formula & space group & system & functional & remark & result \\
\hline
Ir$_{4}$AgCu & Amm2 & +2.4% uniaxial strain along [010], other dimensions held & MACE-MPA-0 (machine-learned potential) & - & E(ε) − E(0) 6.041 meV per atom; uniaxial stress (tension positive) 5.127 GPa \\
Nb$_{4}$Al & Fmmm & -1.5% uniaxial strain along [001] & PET-OMAD-S (machine-learned potential) & - & E(ε) − E(0) 1.220 meV per atom; uniaxial stress (tension positive) -1.547 GPa \\
NbVF$_{6}$ & I4/mmm & +1% biaxial strain in the (110) plane & MACE-MPA-0 (machine-learned potential) & - & E(ε) − E(0) 2.283 meV per atom; ⟨σ$_{∥}$⟩ (tension positive) 2.063 GPa \\
C10H6Cl2N2O4 & P-1 & -1% biaxial strain in the (001) plane & rVV10 & - & E(ε) − E(0) 0.188 meV per atom; ⟨σ$_{∥}$⟩ (tension positive) -0.292 GPa \\
PdAu$_{2}$ & C2/m & -2.4% uniaxial strain along [010] & PBEsol & doubtful & E(ε) − E(0) 1.799 meV per atom \\
MoCr$_{5}$AlGa & Pmm2 & -1.2% biaxial strain in the (001) plane & PET-MAD-S 1.6 (machine-learned potential) & - & E(ε) − E(0) 4.946 meV per atom; ⟨σ$_{∥}$⟩ (tension positive) -5.403 GPa \\
BaAgBi & P6$_{3}$/mmc & +3% biaxial strain in the (11-20) plane, other dimensions held & MACE-MPA-0 (machine-learned potential) & - & E(ε) − E(0) 11.55 meV per atom; ⟨σ$_{∥}$⟩ (tension positive) 1.693 GPa \\
epsilon-FeSi & P2$_{1}$3 & -1.5% biaxial strain in the (110) plane & PET-MAD-S 1.6 (machine-learned potential) & - & E(ε) − E(0) 6.932 meV per atom; ⟨σ$_{∥}$⟩ (tension positive) -7.065 GPa \\
Al$_{4}$N$_{2}$PAs & R3m & +3.6% biaxial strain in the (11-20) plane & PET-OMat-S (machine-learned potential) & - & E(ε) − E(0) 26.38 meV per atom; ⟨σ$_{∥}$⟩ (tension positive) 6.801 GPa \\
Ta$_{3}$WAl$_{12}$ & Immm & +3% biaxial strain in the (001) plane & SevenNet-l3i5 (machine-learned potential) & - & E(ε) − E(0) 18.47 meV per atom; ⟨σ$_{∥}$⟩ (tension positive) 6.145 GPa \\
NbRu2Al3 & P4/mmm & +2.25% shear strain between [001] and [100] & PET-OMat-S (machine-learned potential) & - & E(ε) − E(0) 2.475 meV per atom; shear stress component 2.413 GPa \\
HfPtGe & Pnma & +1.5% biaxial strain in the (010) plane & r²SCAN+SOC & - & E(ε) − E(0) 6.608 meV per atom; ⟨σ$_{∥}$⟩ (tension positive) 4.097 GPa \\
V$_{3}$Co & Pm-3n & +3% uniaxial strain along [110] & r2SCAN & - & E(ε) − E(0) 9.313 meV per atom; uniaxial stress (tension positive) 8.057 GPa \\
Mg$_{2}$LaSmCu$_{4}$ & P-6m2 & -0.5% uniaxial strain along [0001] & MACE-MPA-0 (machine-learned potential) & - & E(ε) − E(0) 0.065 meV per atom; uniaxial stress (tension positive) -0.205 GPa \\
Y$_{3}$Ru$_{2}$In & P4/mmm & +2% uniaxial strain along [100], other dimensions held & PET-MAD-S 1.6 (machine-learned potential) & - & E(ε) − E(0) 4.885 meV per atom; uniaxial stress (tension positive) 3.478 GPa \\
CoPd$_{5}$ & R32 & -2% biaxial strain in the (0001) plane & MEAM (force field) & - & E(ε) − E(0) 16.20 meV per atom; ⟨σ$_{∥}$⟩ (tension positive) -9.934 GPa \\
beta-Ga$_{2}$Se$_{3}$ & Cc & -0.5% uniaxial strain along [010] & SevenNet-0 (machine-learned potential) & - & E(ε) − E(0) 0.070 meV per atom; uniaxial stress (tension positive) -0.174 GPa \\
Li$_{2}$AuSb & F-43m & +1.5% uniaxial strain along [110] & SevenNet-l3i5 (machine-learned potential) & - & E(ε) − E(0) 0.170 meV per atom; uniaxial stress (tension positive) 0.201 GPa \\
PtIn2GeO6 & R3 & +1.2% uniaxial strain along [0001] & r²SCAN+D3(BJ) & - & E(ε) − E(0) 0.636 meV per atom; uniaxial stress (tension positive) 1.432 GPa \\
Ti$_{3}$Cu & Pm-3m & +1% biaxial strain in the (110) plane, other dimensions held & EAM (force field) & - & E(ε) − E(0) 2.380 meV per atom; ⟨σ$_{∥}$⟩ (tension positive) 2.272 GPa \\
wurtzite ZnSe & - & -1.5% uniaxial strain along [1-100] & Stillinger-Weber (force field) & - & E(ε) − E(0) 1.154 meV per atom; uniaxial stress (tension positive) -1.073 GPa \\
CdAl$_{4}$As$_{2}$P$_{2}$S & Pm & -0.75% biaxial strain in the (001) plane & MACE-MPA-0 (machine-learned potential) & - & E(ε) − E(0) 1.248 meV per atom; ⟨σ$_{∥}$⟩ (tension positive) -1.186 GPa \\
VCoGe2 & P4/nmm & +1% biaxial strain in the (001) plane & SevenNet-l3i5 (machine-learned potential) & - & E(ε) − E(0) 1.905 meV per atom; ⟨σ$_{∥}$⟩ (tension positive) 2.120 GPa \\
Au & Fm-3m & -1.2% uniaxial strain along [110] & PBEsol & doubtful: the k-mesh, or the interpolation on it, may be too coarse & E(ε) − E(0) -0.116 meV per atom; uniaxial stress (tension positive) -0.954 GPa \\